rhombohedral ordered In0.5Al1.5O3 (space group R-3, rhombohedral), R3 ordered phase, 12% dissimilar pairs
functional: DFT (PBEsol)
density: 5.073 g/cm³
mean distance to the nearest neighbour: 1.891 Å
lattice constant a: 4.943 Å
lattice constant c: 27.08 Å